formula  symmetry  case  functional  remark  result
InB5O8(OH)2  C2, monoclinic  -  r2SCAN meta-GGA  -  specific heat at constant volume at 298 K 0.629 J g⁻¹ K⁻¹
MoSeS  P-3m1, trigonal  -  HSE06+SOC  -  σ/τ at zero doping and T = 900 K 0.0047 ×10¹⁸ per Ω m s
silver indium hafnium sulfide (AgInHfS4)  Imma, orthorhombic  -  r2SCAN meta-GGA  -  static relative permittivity 21.1
half-Heusler ScAuSn  F-43m, cubic  electron transport  r2SCAN+SOC  The undoped crystal's own electrons and holes change the coefficient by 10 μV/K or more up to 10¹⁹ per cm³ at 300 K, up to 10²⁰ at 600 K and up to 10²⁰ at 900 K, and the second set's often at heavier doping and lower temperature too. Those values hang on the gap, and on giving electrons and holes the same relaxation time. r2SCAN usually makes a gap too narrow. HSE06 gives these bands a gap of 0.17 eV  thermopower at 900 K for a doping level of 1e+18 cm⁻³ -28 μV K⁻¹; thermopower at 900 K for a doping level of 1e+19 cm⁻³ -38 μV K⁻¹; thermopower at 900 K for a doping level of 1e+20 cm⁻³ -119 μV K⁻¹; thermopower at 900 K for a doping level of 1e+21 cm⁻³ -119 μV K⁻¹
tin vanadium oxide (SnVO4)  I4_1md, tetragonal  -  r2SCAN+U  -  rms vibrational amplitude of tin along a single axis at T = 298 K 0.058 Å; rms vibrational amplitude of vanadium along a single axis at T = 298 K 0.072 Å; rms vibrational amplitude of oxygen along a single axis at T = 298 K 0.072 Å
C11H6Li2N6O  Ima2, orthorhombic  -  r2SCAN+rVV10  has imaginary modes  wavenumber of the most imaginary phonon mode -96 cm^-1; ω_max 3172 cm^-1
strontium magnesium arsenide (Sr2MgAs2)  Cmc2_1, orthorhombic  -  r2SCAN+rVV10 and r2SCAN  -  frequency of the strongest IR mode 151 cm^-1; IR intensity of the most intense mode 263 km/mol; total IR intensity 1397 km/mol; highest longitudinal-optic (LO) polar mode frequency 308 cm^-1
indium tin selenide (In2SnSe5)  P1, triclinic  -  r2SCAN meta-GGA  signs depend on the cell's orientation  d11 (SHG) -42.6 pm/V; d31 (SHG) -41.6 pm/V; d13 (SHG) 37.1 pm/V; d16 (SHG) 32.4 pm/V; d23 (SHG) 30.6 pm/V; d22 (SHG) -24.2 pm/V